{"formula": "W2BiS4Cl3", "sg": "P312", "xc": "r2SCAN", "mean atomic volume [Å3/atom]": 24.5}
{"formula": "AlHfSc", "sg": "Cmmm", "case": "treated as non-magnetic", "xc": "r2SCAN", "formation energy per atom [eV per atom]": -0.26}
{"formula": "GaPbF7", "sg": "P21", "xc": "r2SCAN", "K_0 [GPa]": 57}
{"formula": "paratellurite (tellurium(IV) oxide)", "xc": "DD-r²SCANH with spin-orbit coupling", "calculated bandgap energy [eV]": 4.70, "measured": "optical gap 3.75 eV (α)"}
{"formula": "Sn2Ni3Sb", "sg": "Immm", "case": "(001) surface plane", "xc": "the study of adsorption in HSE06 (starting from r²SCAN's structures)", "remark": "on one of two sides that nearly tie", "H adsorption energy (HSE06) [eV]": -0.26}
{"formula": "In16Ni18RbCsSb4", "sg": "R3m", "xc": "r²SCAN+rVV10", "calculated density [g/cc]": 7.82, "E_compound − E_competing phases [meV/atom]": 47, "crystal binding energy relative to isolated atoms [eV per atom]": 3.82, "total DOS at the Fermi energy [per eV per atom]": 0.51}
{"formula": "SnHf10O21", "sg": "P-1", "xc": "PBEsol", "G [GPa]": 81, "elastic modulus (E) [GPa]": 210}
{"formula": "Ga2Pd6B", "sg": "P21/c", "xc": "r2SCAN", "formation energy per atom [eV per atom]": -0.49}
{"formula": "CsYMgSe3", "sg": "Cmcm", "xc": "r²SCAN+rVV10", "mean atomic volume [Å3/atom]": 31.0}
{"formula": "In4Au4Ba", "sg": "P42/nmc", "case": "(103) surface plane", "xc": "r2SCAN", "work function [eV]": 3.82}
{"formula": "Rh3CsO6", "sg": "C2/m", "xc": "r2SCAN", "calculated density [g/cc]": 5.28, "E_compound − E_competing phases [meV/atom]": 28, "crystal binding energy relative to isolated atoms [eV per atom]": 4.50, "total DOS at the Fermi energy [per eV per atom]": 0.75}
{"formula": "Pt2IrRu3Ni", "sg": "Pnma", "xc": "r2SCAN", "mean atomic volume [Å3/atom]": 13.8}
{"formula": "HfAgCsTe2S", "sg": "P21/m", "xc": "r²SCAN+rVV10", "calculated density [g/cc]": 6.50, "E_compound − E_competing phases [meV/atom]": -11, "crystal binding energy relative to isolated atoms [eV per atom]": 4.26}
{"formula": "Mn4N3", "sg": "I4/mmm", "xc": "r2SCAN", "G [GPa]": 101, "elastic modulus (E) [GPa]": 245}
{"formula": "Al2Cd2Ni3", "sg": "I4/mmm", "case": "(001) surface plane, treated as non-magnetic", "xc": "r2SCAN", "surface energy [J m⁻²]": 0.74}
{"formula": "GaBe2PN4", "sg": "P2", "case": "treated as non-magnetic", "xc": "r2SCAN", "calculated density [g/cc]": 4.15, "crystal binding energy relative to isolated atoms [eV per atom]": 4.97}